Computed values

amorphous phase of InGaZnO4 (270 K/ps quench), O atom (bonded to 2 In and 1 Zn; 3.05 Å from the defect) at an O vacancy holding one H (charge -1; as H on metal; the missing O was bonded to 1 In and 2 Ga; nearest metals Ga at 1.7 Å, Ga at 1.8 Å, In at 2.5 Å, Ga at 3.4 Å and Zn at 3.4 Å) / HSE06 on r2SCAN geometries (remark: such values missed their lab check; a learned potential made the glass; metals trap two of the electrons, and in HSE06 such forms are almost never as stable as charge +1; includes a lasting rearrangement of the glass) / ¹⁷O quadrupolar coupling constant C_Q 5.88 MHz
a-In–Ga–Zn–O with cation ratio In:Ga:Zn = 10:1:1, O atom (bonded to 3 In and 1 Zn at 1.97 to 2.20 Å), sample 2, generated by quenching, no defect introduced / r2SCAN (remark: such values missed their lab check; a learned potential made the glass) / ¹⁷O quadrupolar coupling constant C_Q 1.44 MHz / EFG asymmetry parameter η 0.64
a-In–Ga–Zn–O with cation ratio In:Ga:Zn = 2:2:1, O atom (bonded to 3 Ga; 3.49 Å from the defect) at interstitial H (charge -1; as H on metal; nearest metals In at 1.8 Å, In at 2.0 Å, Ga at 2.8 Å, In at 3.1 Å and Zn at 3.2 Å) / LAK on r2SCAN geometries (remark: such values missed their lab check; a learned potential made the glass; usually not the lowest form at this charge) / ¹⁷O quadrupolar coupling constant C_Q 5.64 MHz
a-In–Ga–Zn–O with cation ratio In:Ga:Zn = 3:1:1, O atom (bonded to 2 In and 2 Zn; 3.92 Å from the defect) at interstitial H (charge +1; as a hydroxyl; nearest metals Zn at 2.4 Å, In at 2.6 Å, Ga at 2.7 Å, In at 3.1 Å and In at 3.1 Å) / LAK on r2SCAN geometries (remark: such values missed their lab check; a learned potential made the glass) / ¹⁷O quadrupolar coupling constant C_Q 2.08 MHz
amorphous In-Zn-O with In:Zn = 1:2, O atom (bonded to 1 In and 3 Zn; 3.55 Å from the defect) at an O vacancy (charge 0; the missing O was bonded to 1 In and 3 Zn; nearest metals In at 1.9 Å, Zn at 2.0 Å, Zn at 2.5 Å, Zn at 2.6 Å and Zn at 3.3 Å) / r2SCAN (remark: such values missed their lab check; a learned potential made the glass; the structure isn't a minimum in HSE06; includes a lasting rearrangement of the glass) / ¹⁷O quadrupolar coupling constant C_Q -1.72 MHz / EFG asymmetry parameter η 0.87
a-In–Ga–Zn–O with cation ratio In:Ga:Zn = 4:2:3, O atom (bonded to 2 In, 1 Ga and 1 Zn; 2.66 Å from the defect) at an O vacancy holding one H (charge -1; as H on metal; the missing O was bonded to 1 In, 1 Ga and 2 Zn; nearest metals In at 1.4 Å, In at 2.1 Å, In at 2.1 Å, Zn at 3.0 Å and Ga at 3.4 Å) / HSE06 on r2SCAN geometries (remark: such values missed their lab check; a learned potential made the glass; metals trap two of the electrons, and in HSE06 such forms are almost never as stable as charge +1) / ¹⁷O quadrupolar coupling constant C_Q 2.23 MHz
a-In–Ga–Zn–O with cation ratio In:Ga:Zn = 1:2:1, O atom (bonded to 1 In, 2 Ga and 1 Zn; 2.98 Å from the defect) at interstitial H (charge -1; as a hydroxyl; nearest metals Zn at 2.3 Å, Zn at 2.4 Å, Ga at 2.5 Å, In at 2.7 Å and In at 3.0 Å) / HSE06 on r2SCAN geometries (remark: such values missed their lab check; a learned potential made the glass; metals trap two of the electrons, and in HSE06 such forms are almost never as stable as charge +1) / ¹⁷O quadrupolar coupling constant C_Q 3.93 MHz
glassy Ga2O3, O atom (bonded to 4 Ga; 3.17 Å from the defect) at an O vacancy holding one H (charge -1; as H on metal; the missing O was bonded to 3 Ga; nearest metals Ga at 1.7 Å, Ga at 1.9 Å, Ga at 2.3 Å, Ga at 3.4 Å and Ga at 3.6 Å) / LAK on r2SCAN geometries (remark: such values missed their lab check; a learned potential made the glass; metals trap two of the electrons, and in HSE06 such forms are almost never as stable as charge +1) / ¹⁷O quadrupolar coupling constant C_Q 1.71 MHz
a-In–Ga–Zn–O with cation ratio In:Ga:Zn = 2:1:2, O atom (bonded to 2 In and 1 Zn; 3.25 Å from the defect) at an O vacancy holding one H (charge +1; as H on metal; the missing O was bonded to 3 In and 1 Zn; nearest metals Zn at 1.8 Å, In at 2.2 Å, In at 2.4 Å, In at 2.6 Å and In at 3.2 Å) / LAK on r2SCAN geometries (remark: such values missed their lab check; a learned potential made the glass) / ¹⁷O quadrupolar coupling constant C_Q 3.27 MHz